Computed values

According to Boltzmann equation in r²SCAN, tetrarooseveltite (BiAsO4) has a Wigner coherence term as a fraction of the total lattice thermal conductivity at 300 K (r2SCAN, Boltzmann transport) of 12.92 %, a ratio of largest to smallest principal lattice thermal conductivity at 300 K from the phonon Boltzmann equation at the r²SCAN level of 1.48, a minimum over directions of the lattice thermal conductivity κ_l at 300 K from r2SCAN Boltzmann transport of 1.96 W/m-K, a mean ratio of phonon line width to phonon frequency at 300 K (DFT-BTE, r2SCAN) of 2.64 %, a r2SCAN BTE lattice thermal conductivity at 300 K, averaged over x, y and z of 2.60 W/m-K and an average lattice thermal conductivity at 300 K for a grain size of 20 nm (r2SCAN) of 1.71 W/m-K.